With vdW-DF2, we obtain for ordered Ba0.25Sr0.25Ca0.5S [Cmmm] a BaSr3S4–BaCa3S4 mixing energy (Cmmm endmembers as reference) of 34.12 meV atom⁻¹.